Formula & Space group & System & Functional & Mean interatomic distance between ruthenium and its 12 nearest neighbouring atoms [Å] & Mean interatomic distance between platinum and its 12 nearest neighbouring atoms [Å] \\
\hline
RuPtIr₂Co₂ & Pm, monoclinic & 1/1 superlattice & LDA & 2.635 & 2.656 \\